DFT results

We ran HSE on a boron dopant on a hafnium site (BHf) in baddeleyite-type hafnium oxide (charge +1, spin 1, about C1 symmetry, nucleus: B with 3 O at 1.36 to 1.40 Å and 1 Hf at 2.55 Å, part of the defect, 3.08 Å from the atom with the most spin) (remark: a lower, rearranged state exists; in a test radical the isotropic part was over 25% off the all-electron value) and found that its ¹¹B Fermi contact term A_iso is -0.18 MHz and its dipolar hyperfine coupling T of ¹¹B (A∥ = a_iso + 2T) is -0.33 MHz.

When a loss peak (mostly the Ge-H stretch of GeH2 bonded to two Si; the lower in wavenumber of 2 such) in the infrared difference spectrum (after less before, reacting groups only, field normal to the surface, 20 cm-1 line width) of the step Cl* + H* → HCl(g) (with both atoms from the first of two neighbouring top atoms that aren't dimerised (SiH-Cl and GeH-H); each site atom also has an outer H) on otherwise hydrogen-saturated 2×1 silicon (001) surface (A_cell = 2.4 nm²) is calculated with r2SCAN+rVV10 (remark: the product may have lower forms), the harmonic normal-mode frequency is 2085 1/cm.

We ran harmonic transition-state theory on rev-vdW-DF2 on the dissociation of adsorbed BC into adsorbed B and C on the (321) surface of molybdenum (remark: this method missed its lab check on barriers; only an estimate, as no saddle converged) and found that its log10 of the rate constant of the forward reaction in s⁻¹ at 200 °C is 3.7, its log10 of the rate constant of the forward reaction in s⁻¹ at 300 °C is 5.4, its log10 of the rate constant of the forward reaction in s⁻¹ at 400 °C is 6.5 and its log10 of the site-normalized backward rate constant in s⁻¹ at unit coverages, 300 °C is 9.6.

We ran r2SCAN + dilute-defect thermodynamics on orthorhombic intermetallic Al₃Ni (space group Pnma) (0.2 atomic percent excess nickel) (remark: this method missed its lab check on diffusion in compounds) and found that its apparent activation energy of b-axis diffusion at 300 °C, Al vacancy mechanism, formation plus migration is 1.79 eV, its apparent activation energy of b-axis diffusion at 300 °C, Ni vacancy mechanism, formation plus migration is 4.37 eV, its apparent activation energy for b-axis diffusion at 300 °C, Al interstitial mechanism, formation plus migration is 2.79 eV and its apparent activation energy for b-axis diffusion at 300 °C, Ni interstitial mechanism, formation plus migration is 1.16 eV.

When AlCpI adsorbed on Al/Rh-terminated RhAl(110) is calculated with r2SCAN+rVV10//rev-vdW-DF2 (remark: the same calculation in rev-vdW-DF2 missed its lab check; some starts fell apart, so it may be short-lived), the E_f (vs. Al(s), CH₄(g), HI(g), H₂(g)) is 2.57 eV.

When an In atom (bonded to 6 O; 2.58 Å from the defect) at interstitial H (charge +1; as a hydroxyl; nearest metals Zn at 2.4 Å, Ga at 2.5 Å, In at 2.6 Å, In at 2.7 Å and In at 2.7 Å) in amorphous In-Ga-Zn oxide (In:Ga:Zn = 2:1:1) is calculated with r²SCAN (remark: not checked against measurements; a learned potential made the glass; without the cell's charged background, about 0.2 eV higher per unit of positive charge; with the core hole its sign may differ), the initial-state In 1s core-level shift (CLS) from the mean In binding energy in the defect-free film is 0.22 eV and the In 1s binding energy shift in the initial-state approximation, relative to the same atom without the defect is 0.05 eV.

When an O atom (neighbours Ga at 1.84 Å (which has 4 O), Ga at 1.96 Å (5 O), Ga at 2.04 Å (4 O); 2.48 Å from the defect) at an O vacancy (charge 0; the missing O was bonded to 3 Ga; nearest metals Ga at 1.4 Å, Ga at 1.6 Å, Ga at 2.1 Å, Ga at 3.0 Å and Ga at 3.4 Å) in Ga₂O₃ in the amorphous phase is calculated with r2SCAN with half a core hole (remark: such values missed their lab check; a learned potential made the glass), the defect-induced shift of the same atom's O K-edge onset is -0.76 eV and the ΔE_centroid (O K-edge XAS, relative to the same atom without the defect) is -0.42 eV.

We ran HSE on a Si dangling bond (backed by three C) near the interface of SiO2 on the polar faces of 4H-SiC (0.8 Å into the 4H-SiC from interface 1, the Si face, (0001), of 4H-SiC against SiO2, total charge -1, reaction: Si-H + H in a bond of the channel → bare Si + H2) (remark: one path at one site in one model; the bonds that change differ from those named; an end point may not be fully relaxed; the path dips below its end; this method missed its lab check) and found that its energy of the final state relative to the neutral dangling bond alone, H2 in the gas and an electron at the conduction edge of 4H-SiC is 0.01 eV.

When Gd,Ta-codoped polar orthorhombic Hf₀.₅Zr₀.₅O₂ (Pca2₁) with 6.25% Gd and 6.25% Ta on the cation sites (fully relaxed (zero stress), one Hf₁₄Zr₁₄Gd₂Ta₂O₆₄ SQS realization, single ferroelectric domain, Voigt axes 1 ∥ long lattice vector and 3 ∥ P counted from fluorite) is calculated with HSE (remark: not checked against measurements), the piezoelectric strain coefficient d33 is -1.8 pm/V, the piezoelectric strain coefficient d31 is -4.8 pm/V, the piezoelectric strain coefficient d32 is -1.8 pm/V, the piezoelectric strain coefficient d15 is -3.9 pm/V, the piezoelectric strain coefficient d24 is 6.8 pm/V and the d33,f piezo coefficient of a clamped thin film (c-axis direction) is -3.63 pm/V.

When a short-circuited W(110)/Hf₀.₅Zr₀.₅O₂(001)/W(110) capacitor with a polar Pca2_1 film (down-polarized monodomain film of 8 cation planes, chemically ordered, abrupt contacts, mismatch taken up by straining the bcc W, cubic fluorite as the zero of P, top contact with a complete Al layer replacing the outermost cations and 1/2 O missing per cation replaced) is calculated with PBEsol on r2SCAN+rVV10 geometries (remark: not checked against measurements), the Φn(top interface) − Φn(stoichiometric top interface) is 0.74 eV.

We ran HSE06 on HSE06+D3(BJ) geometries on an Al atom (bonded to 5 O at 1.82 to 1.95 Å; 2.9 Å into the amorphous Al2O3 from the interface) in a stack of Al₂O₃ (amorphous) on (001) SnO (remark: one small model of the interface) and found that its ground-state IAO charge of Al is 1.35 e.

When the reaction N-H* + N-SiH2(NEt2)* → (N)2SiH2* + HNEt2 (later ligand exchange; following N-H* + SiH2(NEt2)2 → N-SiH2(NEt2)* + HNEt2; the grafted Si is bonded to one NH of the surface) on β-Si₃N₄ (0001) surface with NH₂ and NH densities of 6.0 and 6.0 nm⁻², respectively (lateral cell area of 1.50 nm²) is calculated with ωB97M-V//r2SCAN+rVV10 with a CCSD(T) cluster correction (remark: not checked against measurements), the energy change of reaction, final state = separated products is 0.66 eV, the E_rxn, adsorbed final state, no desorption is 0.24 eV and the desorption energy of the gas-phase product is 0.42 eV.

When an O atom (bonded to 4 In; 3.02 Å from the defect) at interstitial H (charge -1; as a hydroxyl; nearest metals Zn at 2.3 Å, Zn at 2.5 Å, Zn at 2.7 Å, In at 2.7 Å and In at 2.8 Å) in amorphous indium gallium zinc oxide with an atomic ratio of In:Ga:Zn = 4:2:3 is calculated with r²SCAN (remark: not checked against measurements; a learned potential made the glass; it may ionize in a larger cell; metals trap two of the electrons, and in HSE06 such forms are almost never as stable as charge +1; without the cell's charged background, about 0.2 eV higher per unit of positive charge; with the core hole its sign may differ), the initial-state O 1s core-level shift (CLS) from the mean O binding energy in the defect-free film is 0.67 eV and the O 1s binding energy shift in the initial-state approximation, relative to the same atom without the defect is -0.05 eV.

When a single adatom of Sn on a one-layer-thick MoS₂ sheet is calculated with rev-vdW-DF2 (remark: the same calculation in r2SCAN+rVV10 missed its lab check on metal adatoms; functionals disagree on its spin), the E_ads (vs. isolated atom, negative = bound) is -1.210 eV.

When a free-standing (001) film of 10 cation layers cut from rutile (P42/mnm) TiO2 (2×2 cell, with 2 NH3 taken up on each face per 84 Å² cell) is calculated with one-shot HSE06 on r2SCAN+rVV10 orbitals and geometries (remark: not checked against measurements; sensitive to the arrangement of H; the k-mesh can miss a band edge), the IP (average of both sides) is 6.28 eV.

We ran r2SCAN+rVV10 on adsorbed MoF₆ on bare Co(0001) (molecular adsorption, coverage 1.19 nm⁻²) (remark: this method missed its lab check; at best metastable, as a reacted form is lower in r2SCAN+rVV10) and found that its adsorption energy (negative if bound) is -1.83 eV.

When the conversion of adsorbed Ti(NH₂)Br₄ to adsorbed Ti(HBr)(NH)Br₃ on the N/Ti-terminated TiN(100) surface is calculated with rev-vdW-DF2 (remark: this method missed its lab check), the transition-state energy relative to the adsorbed reactant is 1.33 eV.

We ran rev-vdW-DF2 on NHNH(ads) on Ir(211) and found that its shortest N-Ir distance (adsorbate N, surface Ir) is 1.97 angstrom, its internal N-H bond length of the adsorbate is 1.03 angstrom and its d_N–N of the adsorbed species is 1.32 angstrom.

We ran GGA-PBEsol on layered hexagonal (held flat) ZnO (clamped to the wurtzite phase's (0001) plane at +2% biaxial strain) (remark: the same calculation in HSE06 missed its lab check) and found that its theoretical bandgap is 0.96 eV.

When the ligand transfer F* + SiCl2(CH3)2 → Cl* + SiFCl(CH3)2, which hands Cl to a top Zn atom (originally bonded to 5 F) on ZnF2(110) (1.65 nm² cell) is calculated with ωB97M-V//r2SCAN+rVV10 (remark: not checked against measurements), the energy of adsorption before the reaction step (negative if bound) is -1.06 eV, the energy of reaction between the separated reactants and the separated products is -0.75 eV, the reaction energy with products still adsorbed, relative to the separated reactants is -1.01 eV and the desorption energy of the volatile product is 0.26 eV.

We ran r²SCAN on a Ga atom (bonded to 4 O; 3.21 Å from the defect) at an O vacancy holding two H (charge 0; as two H on metals; the missing O was bonded to 1 In, 1 Ga and 2 Zn; nearest metals Ga at 1.9 Å, Zn at 2.1 Å, Zn at 2.1 Å, In at 2.4 Å and Zn at 3.3 Å) in amorphous indium gallium zinc oxide with an atomic ratio of In:Ga:Zn = 2:1:3 (remark: such values missed their lab check; a learned potential made the glass) and found that its ⁷¹Ga quadrupole coupling C_Q (eQV_zz/h) is 9.9 MHz and its electric field gradient asymmetry parameter is 0.81.

When a single pseudomorphic atomic layer of Pd on Cu(111) is calculated with RPBE (remark: the added element's arrangement is assumed), the workfunction is 4.93 eV.

When the substitution equilibrium [Ge(OH)₆]²⁻ + H₄SiO₄ ⇄ [Ge(H₂SiO₄)(OH)₄]²⁻ + 2 H₂O in aqueous medium (ligand, in any protonation state: silicate) is calculated with ωB97M-V/C-PCM//B3LYP-D4 with no outer waters (remark: not checked against measurements, and ωB97M-V/SMD's mean absolute error on binding constants is 8.1 log units), the base-10 logarithm of the equilibrium constant at 25 °C is 9.4.

We ran binary-encounter-Bethe (BEB) theory on Hartree-Fock orbitals with an ωB97M-V threshold on gaseous SiBr2 (name: dibromosilylene) (remark: not checked against measurements) and found that its total electron-impact ionization cross section at 70 eV is 11.1 Å², its total electron-impact ionization cross section at 100 eV is 10.3 Å², its total electron-impact ionization cross section at 200 eV is 7.58 Å², its total electron-impact ionization cross section at 500 eV is 4.19 Å² and its total electron-impact ionization cross section at 1000 eV is 2.48 Å².

We ran r2SCAN on r2SCAN+rVV10 geometries on the reaction Ge-S + H2O → Ge-OH + H-S of one molecule with one Ge-S bond in amorphous GeS2 (at one 2.14 Å bond picked for a low transition state and for a low product, with the attacked Ge bonded to 3 S, and the leaving S to 2 Ge at an angle of 100° to the bond) (remark: the same calculation in r2SCAN+rVV10 missed its lab check on reaction energies; a learned potential made the glass; the attacked bond doesn't fully break) and found that its reaction energy ΔE referenced to the isolated molecule and the bare glass, negative if favorable is -0.65 eV.

We ran a collision-limit estimate on ωB97M-V//PBE0-D3(BJ) with Lindemann falloff on the gas-phase reaction ZnBr2 → ZnBr + Br (remark: not checked against measurements) and found that its lg(k_upper / s⁻¹) at 300 °C, 100 Pa of N₂ is -21.9.

When orthorhombic intermetallic CaAg (space group Cmcm) is calculated with r²SCAN (remark: not checked against measurements), the ballistic conductance per unit area across the (001) plane is 0.638 ×10¹⁵ S/m², the ballistic conductance per unit area across the (100) plane is 0.429 ×10¹⁵ S/m², the ballistic conductance per unit area across the (010) plane is 0.491 ×10¹⁵ S/m², the ballistic conductance per unit area across the (110) plane is 0.450 ×10¹⁵ S/m², the ballistic conductance per unit area across the (101) plane is 0.583 ×10¹⁵ S/m² and the ballistic conductance per unit area across the (011) plane is 0.630 ×10¹⁵ S/m².

We ran GGA-PBEsol on a lead dopant on a silicon site (PbSi) in 4H-silicon carbide (space group P6₃mc) (4H, hex. Si lattice site, uncharged) (remark: from a small supercell, whose images affect the defect strongly) and found that its Pb self-force constant along the softest principal axis is 22.2 eV/Å², its intermediate principal value of the onsite force-constant tensor Φii of the lead atom is 22.8 eV/Å² and its largest eigenvalue of the on-site force-constant matrix of Pb is 22.8 eV/Å².

When the etch step *RuO + *O → RuO2(g) (the Ru is an adatom, and takes O from the terrace) on Ru(0001) bearing 8.9 terrace O per nm² (A = 1.01 nm² per surface cell) is calculated with r2SCAN+rVV10 (remark: not checked against measurements), the activation energy barrier is 0.52 eV and the reverse activation energy from the adsorbed products is 0.81 eV.

When substitutional Mn on the Mo site in freestanding 2H-MoTe₂ monolayer is calculated with HSE (remark: such sites, shapes and spins missed their lab check), the separation between the Mn atom and its closest neighbour, Te, for q = +1 is 2.69 angstrom, the Bader charge of Mn for the defect in charge state +1 is 0.76 e, the separation between the Mn atom and its closest neighbour, Te, for q = 0 is 2.67 angstrom, the Bader charge of Mn for the defect in charge state 0 is 0.77 e, the separation between the Mn atom and its closest neighbour, Te, for q = -1 is 2.66 angstrom and the Bader charge of Mn for the defect in charge state -1 is 0.78 e.

We ran r2SCAN-D4//ωB97X-D3(BJ) on the gas-phase dissociation GeCl3(NHtBu) → GeCl3 + NHtBu (remark: not checked against measurements) and found that its bond dissociation energy D_0 is 3.07 eV.

We ran r²SCAN on a Zn atom (bonded to 4 O; 3.15 Å from the defect) at an O vacancy holding one H (charge -1; as H on metal; the missing O was bonded to 2 In and 1 Zn; nearest metals In at 2.0 Å, In at 2.1 Å, Zn at 2.7 Å, Zn at 3.5 Å and In at 3.6 Å) in amorphous InGaZnO4 of low density (5.53 g/cm³) (remark: not checked against measurements; a learned potential made the glass; it may ionize in a larger cell; metals trap two of the electrons, and in HSE06 such forms are almost never as stable as charge +1; without the cell's charged background, about 0.2 eV higher per unit of positive charge; with the core hole its sign may differ) and found that its initial-state Zn 1s core-level shift (CLS) from the mean Zn binding energy in the defect-free film is -0.19 eV and its Zn 1s binding energy shift in the initial-state approximation, relative to the same atom without the defect is 0.14 eV.